ZrHfO$_4$ in No. 65, $\mathrm{H_{i}}$ by DD-RSH-CAM (remark: this charge state isn't settled) => nearest-neighbour distance d$_{NN}$ of H (neighbour: Hf), charge -4 2.05 angstrom, nearest-neighbour distance d$_{NN}$ of H (neighbour: Hf), charge -5 2.12 angstrom